First-principles data

r2SCAN + transition-state theory with a kT/h prefactor gives a Ga dangling bond (backed by two As and one O) near the interface of Al2O3 on cation-terminated In0.5Ga0.5As(001) (0.5 Å into the In0.5Ga0.5As from interface 1, the upper cation-terminated (001) face of In0.5Ga0.5As against Al2O3, total charge 0, reaction: Ga-H → bare Ga + H in a nearby bond) (remark: one path at one site in one model; the bonds that change differ from those named; the products have a lower arrangement; not checked against measurements) a zero-point-corrected log10 of the reverse reaction rate in s⁻¹ at 125 °C of 9.1 and a zero-point-corrected log10 of the reverse reaction rate in s⁻¹ at 400 °C of 10.9.
HISS + transition-state theory with a kT/h prefactor predicts that regular silicon-silicon bond near the interface of Si4O5N2 on Si(001) (0.1 Å into the amorphous Si4O5N2 from interface 2, total charge 0, reaction: Si-Si + HF → Si-F + H-Si) (remark: one path at one site in one model; not checked against measurements) has a zero-point-corrected log10 of the reverse reaction rate in s⁻¹ at 125 °C of -2.2 and a zero-point-corrected log10 of the reverse reaction rate in s⁻¹ at 400 °C of 4.2.
RPBE + transition-state theory with a kT/h prefactor predicts that a dangling bond on an N atom bonded to three Ga, near SiO2/polar-GaN interfaces (0.8 Å into the GaN from interface 2, the N face, (000-1), of GaN against SiO2, total charge 0, reaction: N• + H2 → N-H + H) (remark: one path at one site in one model; no saddle lies above both ends; not checked against measurements) has a zero-point-corrected log10 of the reverse reaction rate in s⁻¹ at 125 °C of 6.5 and a zero-point-corrected log10 of the reverse reaction rate in s⁻¹ at 400 °C of 9.4.
RPBE + transition-state theory with a kT/h prefactor gives a Si dangling bond (backed by three O) near the interface of SiO2 on Si0.75Ge0.25(001) strained to Si (3.6 Å into the amorphous SiO2 from interface 2, total charge 0, reaction: Si-F + H2O → Si-OH + HF) (remark: one path at one site in one model; the products have a lower arrangement; not checked against measurements) a zero-point-corrected log10 of the reverse reaction rate in s⁻¹ at 125 °C of 8.0 and a zero-point-corrected log10 of the reverse reaction rate in s⁻¹ at 400 °C of 10.2.
r2SCAN+rVV10 + transition-state theory with a kT/h prefactor gives a near-interface Si dangling bond backed by three Si, Al2O3 on Si(001) (0.9 Å into the Si from interface 1, the upper (001) face of Si against Al2O3, total charge 0, reaction: Si• + H2O → Si-OH + H) (remark: one path at one site in one model; the bonds that change differ from those named; the released atom ends up bonded, not free; not checked against measurements) a zero-point-corrected log10 of the reverse reaction rate in s⁻¹ at 125 °C of -10.5 and a zero-point-corrected log10 of the reverse reaction rate in s⁻¹ at 400 °C of -0.7.
HSE06 + transition-state theory with a kT/h prefactor gives a Si dangling bond (backed by three Si, a centre of the Pb family) near the interface of SiO2 on a Si(110) substrate (0.9 Å into the Si from interface 1, total charge 0, reaction: Si• + NH3 → Si-NH2 + H) (remark: one path at one site in one model; the released atom ends up bonded, not free; an end point may not be fully relaxed; more than one step, with one saddle converged; not checked against measurements) a zero-point-corrected log10 of the reverse reaction rate in s⁻¹ at 125 °C of 6.5 and a zero-point-corrected log10 of the reverse reaction rate in s⁻¹ at 400 °C of 9.4.
LC-ωPBE + transition-state theory with a kT/h prefactor gives the Ge_2Si≡Ge• defect near the interface of SiO2 on unstrained Si0.25Ge0.75(001) (0.5 Å into the Si0.25Ge0.75 from interface 2, total charge 0, reaction: Ge• + H2 → Ge-H + H) (remark: one path at one site in one model; the released atom ends up bonded, not free; the same calculation in HSE06 missed its lab check) a zero-point-corrected log10 of the reverse reaction rate in s⁻¹ at 125 °C of -5.3 and a zero-point-corrected log10 of the reverse reaction rate in s⁻¹ at 400 °C of 2.4.
HSE06 + transition-state theory with a kT/h prefactor gives a vacant O site near the interface of (001)-oriented monoclinic HfO2 on amorphous SiO2 (2.2 Å into the amorphous SiO2 from interface 1, total charge +1, reaction: among the atoms of Si-H-Si, a step that breaks Hf-O, Hf-O, Si-O, Si-O and Si-H and forms Si-Si and O-H) (remark: one path at one site in one model; a more direct path may be much lower; may include a change elsewhere in the stack; the products have a lower arrangement; not checked against measurements) a zero-point-corrected log10 of the reverse reaction rate in s⁻¹ at 125 °C of -1.1 and a zero-point-corrected log10 of the reverse reaction rate in s⁻¹ at 400 °C of 4.8.